First-principles data

Within hybrid DFT (HSE06), cubic molybdenum monocarbide (F-43m) is found to have a ΔHf of 0.5 eV/atom. Experiment gives MoC (phase not stated) a formation enthalpy of -8.368 kJ/mol, or -0.04336 eV/atom (298 K). Within DFT (LDA), rhombohedral CaGa2GeO6 (R-3) (remark: doubtful: it includes the strain energy of another functional's geometry) is found to have a ΔHf of -2.4 eV/atom.